Q: What does MS1 give for Ce3SnS8 (#221) (remark: doubtful: the cell and its end members may not have kept one structure)?
A: The formation energy referenced to the Fm-3m phases of CeS2 and SnS2 is 17.31 meV atom⁻¹.